Calculated properties

crystal, system, functional, remark, l = 0 component of the spin population in the atom's PAW augmentation sphere [electrons], spin-up minus spin-down p occupancy of the atom's PAW sphere [electrons], d-projected spin population within the atomic PAW sphere [electrons]
a-InGaZnO4 (cooling rate 270 K/ps), "Ga atom (neighbours O at 1.81, 1.87 and 1.89 Å; nearest metal In at 2.93 Å; 2.34 Å from the defect) with the most spin in its sphere at an O vacancy holding one H (charge 0; as H on metal; the missing O was bonded to 1 In, 1 Ga and 2 Zn; nearest metals Zn at 1.7 Å, In at 2.1 Å, Ga at 2.3 Å, Zn at 2.4 Å and In at 3.4 Å)", HSE06 on r²SCAN geometries, a learned potential made the glass; it may ionize in a larger cell; this form is never the stable one in HSE06, 0.076, 0.085, 0.015